Crystal, Symmetry, Method, Remark, Energy of mixing from SnCu and SnAu in the P63/mmc structure [meV/atom]
Au3 Cu1 Sn4, No. 164, DFT-PBE, doubtful: the cell and its end members may not have kept one structure, -8.586